Computed values

crystal	space group	case	functional	remark	result
IrNb₃	Pm3̄n	Na incorporated on the Nb sublattice, 1 in 24	r2SCAN+SOC	-	DOS within ~0.4 eV of EF 0.639 states/eV per atom
GeSe2	Fdd2	-	MACE-MPA-0 (machine-learned potential)	-	volume per atom 28.8 Å³ per atom
ordered AlP₀.₅As₀.₅	C2/m	neutral P-site vacancy, 32-atom cell, from the pure elements	r²SCAN	-	formation energy E_f 1.99 eV
SnPbS₂	P3̄m1	(101̄0) facet, 4.7 Å film	HISS	-	ionization energy 5.25 eV
HgCaSrAs₂	Cmc2₁	(010) facet, 17.0 Å film	r²SCAN	-	computed bandgap energy 0.50 eV
Ni₂Pt₃Fe₇	P2/m	Co incorporated on the Fe sublattice (site 4 of 5), 1 in 14	HSE06	doubtful: the cells may be in different spin or electronic states, so their differences needn't come from the stated change	ΔE_sub -0.17 eV
PdLa₂As	Cmcm	neutral As-site vacancy, 32-atom cell, from the pure elements	r²SCAN	-	formation energy E_f 4.11 eV
SnPtTi₆	Pm3̄	Zn incorporated on the Pt sublattice, 1 in 4	r²SCAN	-	DOS within ~0.4 eV of EF 1.030 states/eV per atom
LaSb	P4/mmm	(110) facet, 14.6 Å film	optB86b-vdW	doubtful	work function φ 3.68 eV
L12 InNi₃	-	Ru incorporated on the In sublattice, 1 in 8	AM05	doubtful: it includes the strain energy of another functional's geometry	ΔE_sub 0.41 eV
hexagonal SnNi₃	-	Ta incorporated on the Ni sublattice, 1 in 18	MACE-MPA-0 (machine-learned potential)	-	ΔE_sub 0.27 eV
Sn₂ZnHgSb₄	Ama2	-	r²SCAN	-	formation energy from the elements -0.02 eV/atom
Zn₂Cu₂Ca₃P₄	P3̄m1	neutral H at an interstitial site, 44-atom cell, from the pure elements	HSE06	doubtful: it includes the strain energy of another functional's geometry	formation energy E_f 1.14 eV
InAuZr	P6₃/mmc	(112̄0) facet, 7.2 Å film	r²SCAN	-	DOS within ~0.2 eV of EF 0.900 states/eV per atom
BaLi₂SiSTe₂Se	Cm	-	HSE06	-	computed bandgap energy 2.16 eV
InLa₂SrN	P4/mmm	neutral La-on-Sr antisite, 30-atom cell	optB88-vdW	-	DOS within ~0.4 eV of EF 0.606 states/eV per atom
Mo₂Zn₃O₉	P2₁/m	Cd incorporated on the Mo sublattice (site 2 of 2), 1 in 4	r2SCAN+rVV10	-	computed largest gap near EF 1.856 eV; computed ε(lowest unoccupied) − ε(highest occupied) 0.283 eV
Sc2Au2Zn3	C2/m	-	mBEEF	-	DOS within ~0.2 eV of EF 0.493 states/eV per atom
Ga₃Mg	Pm3̄m	(111) facet, 7.2 Å film	HSE06	-	computed bandgap energy 0.00 eV
Zn₇S₅Te₂	Cm	neutral Zn-on-Te antisite (site 1 of 2), 28-atom cell, from the pure elements	HSE06	doubtful: it includes the strain energy of another functional's geometry	formation energy E_f 3.74 eV
Ir2AuZn3	C2/m	In substituting for Zn (8-fold site), 1 in 12	HSE06	-	DOS within ~0.4 eV of EF 0.151 states/eV per atom
Y3Cu2Al	P4/mmm	-	PBEsol	-	DOS within ~0.2 eV of EF 0.609 states/eV per atom; modulus of rigidity (Hill average) 35.75 GPa; E_Hill 92.32 GPa; C11 107.6 GPa; C12 54.95 GPa; C13 57.62 GPa
Cu₄PtPd₃	Im3̄m	-	PBEsol	-	bulk modulus B0 195 GPa
RuIrNi2Al4	R-3m	Pt substituting for Ir, 1 in 4	r²SCAN	-	lattice parameter a 4.153 Å; unit cell dimension c 20.39 Å; average nearest-neighbor distance at the 8-coordinate dopant site 2.572 Å; relative change in mean atomic volume 0.457 %
Sc5Sb3S	P-31m	Cl substituting for S, 1 in 6	PBEsol	-	DOS within ~0.4 eV of EF 0.702 states/eV per atom
delafossite CuYO₂	R3̄m	Cd incorporated on the Cu sublattice, 1 in 7	LDA	doubtful: it includes the strain energy of another functional's geometry	ΔE_sub 1.08 eV
Cu₆Ni₄RuCo	Cm	-	PET-OMat-S (machine-learned potential)	-	bulk modulus B0 167 GPa
Zr₂HfCN₂	I4/mmm	-	MS0	-	DOS within ~0.2 eV of EF 0.250 states/eV per atom
WTe₂	-	S incorporated on the Te sublattice in a sheet, 1 in 24	HSE06	doubtful	electron affinity (EA) 3.59 eV
Sn₂Lu	-	(001) slab, about 8 Å thick	LDA+U	-	work function φ 4.20 eV
Cu₃Ti₂Si	P6₃/mmc	-	r²SCAN	-	C13 90.94 GPa; C33 294.3 GPa; C44 90.71 GPa; maximum local spin moment 1.095 Bohr magnetons; ν_VRH 0.254; isotropic aggregate VP 6.600 km/s
MgO2	Pa-3	B substituting for O, 12.5% B	mTASK	-	M_tot per cell 1 Bohr magnetons; maximum local spin moment 0.331 Bohr magnetons